Simulation summary

r²SCAN+rVV10 predicts that the band of the O-H stretch of weakly hydrogen-bonded OH bonded to Si (2 modes per cell) at the reacting site after the step Al-O-H* + HfCl4 → Al-O-HfCl3* + HCl (earlier: AlMe3 monomer binds at O-H and loses Me as CH4, then H2O replaces the grafted group's Me with OH, releasing CH4 (twice)) on hydroxylated α-cristobalite SiO2(101) (single silanols, 4.9 OH/nm²) (simulation cell of 1.6 nm²) (remark: not checked against measurements; the product may have lower forms) has an out-of-plane IR intensity per cell of 94 km/mol.